DFT results

DFT (r2SCAN) gives AcCaH₂P (space group Cmcm, No. 63) an electric field gradient (EFG) Vzz at calcium nuclei of 2.07 ×10²¹ V/m², an EFG asymmetry (Ca) of 0.15, an unsigned quadrupole coupling constant (QCC) of Ca of 2.04 MHz, a max. NQR freq. (Ca) of 0.437 MHz, an electric field gradient (EFG) Vzz at actinium nuclei of -15.6 ×10²¹ V/m² and an EFG asymmetry (Ac) of 0.17. DFT (r2SCAN) gives Ag₄LaSr (space group Immm, No. 71) a spectral reflectance R(λ) at 450 nm of 48 %, a spectral reflectance R(λ) at 550 nm of 63 %, a spectral reflectance R(λ) at 633 nm of 66 % and a spectral reflectance R(λ) at 650 nm of 67 %. r2SCAN+U predicts that Ba₈Fe₈O₂₁ (space group P1, No. 1) has a rigidity modulus of 51.1 GPa, a Young's modulus of elasticity of 131 GPa, a ν of 0.29, a calculated density of 5.87 g/cm^3, a B of 102 GPa and a universal anisotropic index of 1.0. DFT (r2SCAN) gives GaN₂SnZr₄ (space group P6̄m2, No. 187) an electric field gradient (EFG) Vzz at nitrogen nuclei of -0.11 ×10²¹ V/m², an EFG asymmetry (N) of 0.00, an unsigned quadrupole coupling constant (QCC) of N of 0.055 MHz and a max. NQR freq. (N) of 0.041 MHz. DFT (r2SCAN) gives LaCrAl5 (space group P4/mmm) a volume per atom of 20.2 Å³/atom. DFT (r2SCAN) predicts that Li₃NbO₄ (space group C2/m, No. 12) has an avg. Bader charge (Li) of 0.90 e, an avg. Bader charge (Nb) of 2.80 e and an avg. Bader charge (O) of -1.38 e. DFT (r2SCAN) gives C₃OS₃Y₈ (space group R3̄m, No. 166) a mean Bader atomic volume of yttrium of 15.8 Å³, a mean Bader atomic volume of carbon of 20.7 Å³, a mean Bader atomic volume of oxygen of 15.9 Å³ and a mean Bader atomic volume of sulfur of 26.7 Å³. r2SCAN+U predicts that CuO₁₂V₅ (space group C2, No. 5) has a rigidity modulus of 32.9 GPa, a Young's modulus of elasticity of 85.6 GPa, a ν of 0.30, a calculated density of 3.56 g/cm^3, a B of 71.1 GPa and a universal anisotropic index of 0.24. DFT (r2SCAN) predicts that Al₄Pd₂ScSr (space group Amm2, No. 38) has an unsigned quadrupole coupling constant (QCC) of Sc of 19.4 MHz and a max. NQR freq. (Sc) of 3.82 MHz. r2SCAN+rVV10 predicts that Ni2CoTe3 (space group P21/m) has a mean Bader atomic volume of nickel of 12.4 Å³, a mean Bader atomic volume of cobalt of 12.0 Å³ and a mean Bader atomic volume of tellurium of 29.3 Å³. r2SCAN+rVV10 gives La4Bi2N (space group P21/m) a volume per atom of 31.5 Å³/atom. DFT (r2SCAN) predicts that AlAu₄MgMn₂ (space group P4/mmm, No. 123) has an incompressibility of 117 GPa. r2SCAN+rVV10 gives PTe₂Zr₂ (space group R3̄m, No. 166) a mean Bader atomic volume of zirconium of 14.2 Å³, a mean Bader atomic volume of phosphorus of 24.4 Å³ and a mean Bader atomic volume of tellurium of 36.4 Å³. DFT (r2SCAN) gives Bi₂Ti₅Zn (space group I4/mcm, No. 140) a total magnetic moment per atom of 0.00 μB/atom. r2SCAN+rVV10 gives C₃₀H₁₆N₄ (space group P1̄, No. 2) an E_hull of 270 meV per atom, a cohesive energy of 5.63 eV per atom and a calculated density of 1.46 g/cm^3. DFT (r2SCAN) predicts that AgPt₆V (space group P4/mmm, No. 123) has a volume per atom of 15.1 Å³/atom. DFT (r2SCAN) gives AlIr₂W (space group P4/mmm, No. 123) a resistivity–mean free path product along the worst axis of 14.2 ×10⁻¹⁶ Ω m². r2SCAN+rVV10 predicts that BF₄H₅O₂ (space group P2₁/c, No. 14) has a Pugh ratio (K/G) of 2.14, a longitudinal sound velocity of 4.12 km/s, a vt of 2.21 km/s, an average acoustic velocity of 2.47 km/s, a θ_Debye of 357 K and a κ_min of 1.1 W m-1 K-1. r2SCAN+rVV10 gives AsNaSe₃Zn (space group P2₁/m, No. 11) a hole effective mass along the b axis of 0.33 mₑ, a hole effective mass at 15° from [101] of 1.7 mₑ and a hole effective mass at 10° from [101̄] of 6.3 mₑ. r2SCAN+rVV10 gives As₆Pa₂PuSr₃ (space group C2/m, No. 12) a N(EF) with SOC of 0.74 per eV per atom. hybrid DFT (HSE06) gives Co₉LaY₂ (space group R3̄m, No. 166) a calculated band-gap energy of 0.00 eV. DFT (r2SCAN) gives Hf4CuSi (space group P4/mcc) an electronic DOS at the Fermi energy of 1.06 per eV per atom. DFT (r2SCAN) gives GeHfNi (space group Pnma, No. 62) a calculated band-gap energy of 0.00 eV. DFT (r2SCAN) gives Au₂BaSiSn (space group P4/nmm, No. 129) (remark: metallic, and in good metals electrons carry most of the heat) a Pugh ratio (K/G) of 2.44, a longitudinal sound velocity of 3.50 km/s, a vt of 1.80 km/s, an average acoustic velocity of 2.02 km/s, a θ_Debye of 209 K and a κ_min of 0.48 W m-1 K-1.